First-principles data

H₄NF (P6₃mc, No. 186), neutral F-site vacancy, 36-atom supercell, elemental reference states by SevenNet-0 (machine-learned potential) => ΔEf 4.36 eV